{"compound": "formation of ReCl4 and SiH3Cl from ReCl5 and SiH3 via gas-phase abstraction", "method": "CCSD(T)//ωB97X-D3(BJ)", "remark": "the same calculation in ωB97M-V missed its lab check on transition metals' reaction enthalpies; strong spin-orbit coupling is left out", "H(products) − H(reactants) at 298 K [kJ mol⁻¹]": -191.2}
{"compound": "gas-phase ligand exchange between GaF3 and Zn(C2H5)2 to form Ga(C2H5)F2 and Zn(C2H5)F", "method": "CCSD(T)//ωB97X-D3(BJ)", "remark": "not checked against measurements", "H(products) − H(reactants) at 298 K [kJ mol⁻¹]": -52.2}
{"compound": "gas-phase reaction SiI3OCH(CH2N(CH3)2)(CH3) → SiI3OCH(CH2NCH3)(CH3) + CH3", "method": "CCSD(T)//PBE0-D3(BJ)", "remark": "not checked against measurements; a species has a lower, rearranged form", "298 K enthalpy of reaction [kJ mol⁻¹]": 307.8}
{"compound": "the gas-phase insertion NbF5 + SiH2 → Nb(SiH2F)F4", "method": "PBE0-D3(BJ)//ωB97X-D3(BJ)", "remark": "the same calculation in ωB97M-V missed its lab check on transition metals' reaction enthalpies", "H(products) − H(reactants) at 298 K [kJ mol⁻¹]": -204.2}
{"compound": "gas-phase abstraction from Ga(C2H5)3 by atomic hydrogen to form Ga(CH3CH)(C2H5)2 and H2", "method": "PBE0-D3(BJ)//ωB97X-D3(BJ)", "H(products) − H(reactants) at 298 K [kJ mol⁻¹]": -37.5}
{"compound": "gas-phase reaction TiF4 + NH3 → TiF3(NH2) + HF", "method": "r2SCAN-D4//PBE0-D3(BJ)", "remark": "not checked against measurements", "molar enthalpy of reaction, Δ_rH_m, at 298 K [kJ mol⁻¹]": 99.8}
{"compound": "gas-phase oxidative addition MoCp(CO)(NO) + SiH2Cl2 → MoH(SiHCl2)Cp(CO)(NO)", "method": "PBE0-D3(BJ)//ωB97X-D3(BJ) (ωB97X-V for some structures)", "remark": "the same calculation in ωB97M-V missed its lab check on transition metals' reaction enthalpies; the bond is only partly broken in the product", "H(products) − H(reactants) at 298 K [kJ mol⁻¹]": -183.0}
{"compound": "gas-phase reaction ZrCp2Cl2 → ZrCpCl2 + Cp", "method": "rev-vdW-DF2//PBE0-D3(BJ)", "remark": "not checked against measurements", "298 K enthalpy of reaction [kJ mol⁻¹]": 360.0}
{"compound": "gas-phase reaction BH2F → BF + H2", "method": "PBE0-D3(BJ)", "remark": "not checked against measurements", "298 K enthalpy of reaction [kJ mol⁻¹]": 226.7, "reaction entropy ΔS at T = 298 K and p = 1 bar [J/(mol K)]": 108}
{"compound": "the gas-phase reaction CH2CHOH → C2H2 + H2O", "method": "optB88-vdW//PBE0-D3(BJ)", "remark": "not checked against measurements", "298 K enthalpy of reaction [kJ mol⁻¹]": 132.6}
{"compound": "gas-phase silylation TiCpCl3 + SiH4 → Ti(SiH3)CpCl2 + HCl", "method": "r2SCAN-D4//ωB97X-D3(BJ)", "remark": "not checked against measurements", "H(products) − H(reactants) at 298 K [kJ mol⁻¹]": 148.8}
{"compound": "gas-phase silylation reaction CuCl + SiHCl3 → Cu(SiCl3) + HCl", "method": "CCSD(T)//ωB97X-D3(BJ)", "remark": "not checked against measurements", "H(products) − H(reactants) at 298 K [kJ mol⁻¹]": 53.1}
{"compound": "gas-phase reaction Rh(acac)3 + NH3 → Rh(NH2)(acac)2 + Hacac", "system": "acac: acetylacetonato", "method": "ωB97M-V//PBE0-D3(BJ)", "remark": "not checked against measurements", "molar enthalpy of reaction, Δ_rH_m, at 298 K [kJ mol⁻¹]": 148.1, "ΔG (298 K, 1 bar) [kJ mol⁻¹]": 126, "ΔG (500 K, 1 bar) [kJ mol⁻¹]": 109, "ΔG (700 K, 1 bar) [kJ mol⁻¹]": 91}
{"compound": "gas-phase reaction MoO2F2 + SiH4 → MoO2HF + SiH3F", "method": "ωB97M(2)//PBE0-D3(BJ)", "remark": "not checked against measurements", "molar enthalpy of reaction, Δ_rH_m, at 298 K [kJ mol⁻¹]": 6.8}
{"compound": "gas-phase reaction Nb((CH3)3CN)(N(CH3)2)3 → Nb(N(CH3)2)3 + (CH3)3CN", "method": "optB88-vdW//PBE0-D3(BJ)", "remark": "not checked against measurements; a species has a lower, rearranged form", "298 K enthalpy of reaction [kJ mol⁻¹]": 562.0}
{"compound": "Pt(CH3)2(CO)2 + NH3 → PtH(CH3)2(NH2)(CO)2 (gas phase, oxidative addition)", "method": "r2SCAN-D4//ωB97X-D3(BJ)", "remark": "the same calculation in ωB97M-V missed its lab check on transition metals' reaction enthalpies", "H(products) − H(reactants) at 298 K [kJ mol⁻¹]": 146.8}
{"compound": "the gas-phase reaction CH2CHCHCHCCH → CH2CHCCCCH + H2", "method": "rev-vdW-DF2//PBE0-D3(BJ)", "remark": "not checked against measurements", "298 K enthalpy of reaction [kJ mol⁻¹]": 157.3}
{"compound": "the gas-phase reaction MoO2F2 → MoOF2 + O", "method": "optB88-vdW//PBE0-D3(BJ)", "remark": "not checked against measurements", "298 K enthalpy of reaction [kJ mol⁻¹]": 686.1}
{"compound": "the gas-phase reaction SnMe3(NiPr2) → SnHMe3 + iPrN=CMe2", "method": "ωB97M-V//PBE0-D3(BJ)", "remark": "not checked against measurements", "molar enthalpy of reaction, Δ_rH_m, at 298 K [kJ mol⁻¹]": 64.4, "ΔG (298 K, 1 bar) [kJ mol⁻¹]": 9, "ΔG (500 K, 1 bar) [kJ mol⁻¹]": -30, "ΔG (700 K, 1 bar) [kJ mol⁻¹]": -68}
{"compound": "gas-phase reaction Br2 → 2 Br", "method": "ωB97M(2)//PBE0-D3(BJ)", "remark": "not checked against measurements", "298 K enthalpy of reaction [kJ mol⁻¹]": 183.0}
{"compound": "the gas-phase reaction Al(CH3CH(CH3)O)(N(CH3)2)2 → AlH(N(CH3)2)2 + CH3C(CH3)O", "method": "optB88-vdW//PBE0-D3(BJ)", "remark": "not checked against measurements", "298 K enthalpy of reaction [kJ mol⁻¹]": 160.8}
{"compound": "the gas-phase silylation SiH3N(CH3)2 + SiH4 → CH3N(CH3)SiH2SiH3 + H2", "method": "CCSD(T)//ωB97X-D3(BJ)", "remark": "not checked against measurements", "H(products) − H(reactants) at 298 K [kJ mol⁻¹]": 18.3}
{"compound": "the gas-phase reaction Al(CH3CH(CH3)O)(CH3)2 + Si(NH2)(OSiH3)3 → Al(CH3)2(NH2) + Si(OSiH3)3(OCH(CH3)2)", "system": "second reactant: a molecular model of an amino group on oxide; surface modeled: silicon oxynitride", "method": "r2SCAN-D4//ωB97X-D3(BJ)", "remark": "not checked against measurements", "H(products) − H(reactants) at 298 K [kJ mol⁻¹]": -7.7}
{"compound": "the gas-phase reaction YCp3 + H2O → YCp2(OH) + CpH", "method": "ωB97M-V//PBE0-D3(BJ)", "remark": "not checked against measurements", "molar enthalpy of reaction, Δ_rH_m, at 298 K [kJ mol⁻¹]": 24.3, "ΔG (298 K, 1 bar) [kJ mol⁻¹]": 3, "ΔG (500 K, 1 bar) [kJ mol⁻¹]": -11, "ΔG (700 K, 1 bar) [kJ mol⁻¹]": -26}